Formula & System & Theory & Remark & Result \\
\hline
Sc-substituted wurtzite GaN (16.7% cation-site substitution) & (0001) film, -1% biaxial strain, one Ga40Sc8N48 SQS, lowest-barrier unconstrained switching path found, 48 f.u. & r2SCAN+rVV10 & not checked against measurements & barrier height for polarization switching 109.9 meV per formula unit \\
gaseous GeMeF3 & - & PBE0-D3(BJ) & - & permanent dipole moment 3.78 D; HOMO level -10.57 eV; theoretical HOMO/LUMO gap, ΔE_H-L 9.73 eV; zero-point vibrational energy 115.6 kJ/mol; standard molar entropy at 298 K 335 J/(mol K); harmonic frequency of the strongest IR band 738 cm-1 \\
m-HfO2 (111) slab in vacuum (P21/c, 5 cation layers) & adsorbate-free (2 × 1) surface unit cell & r2SCAN+rVV10 & not checked against measurements & surface energy per unit area (mean of both faces) 1.73 J/m^2; relative energy ΔE referenced to monoclinic P21/c bulk 524.6 meV per cation; abs. face-to-face vacuum-level offset 0.00 eV \\
amorphous InGaZnO4 (cooled at 3 K/ps) & O atom (of a hydroxyl; neighbours Zn at 1.96 Å (which has 4 O), In at 2.17 Å (6 O); H at 0.983 Å; 0.98 Å from the defect) at interstitial H (charge +1; as a hydroxyl; nearest metals Zn at 2.3 Å, Ga at 2.4 Å, In at 2.5 Å, In at 2.8 Å and Zn at 3.0 Å), 1 eV broadening, energy scale calibrated to ZnO's measured peak & r2SCAN with half a core hole & such values missed their lab check; a learned potential made the glass; includes a lasting rearrangement of the glass & O K-edge XANES onset energy at σ = 0.25 Mb 533.41 eV; centre of gravity of the oxygen K-edge X-ray absorption spectrum over 528–548 eV 539.68 eV; O K-edge XANES peak energy (peak 1 of 2) 535.8 eV; energy of the 2nd of 2 peaks in the O K-edge XANES 539.3 eV \\